CaMgTi₂O₆ in P4₂/nmc
functional: r²SCAN
volume per atom: 10.5 Å^3/atom

K₂MgPdF₆ in C2/m
functional: rev-vdW-DF2
volume per atom: 15.3 Å^3/atom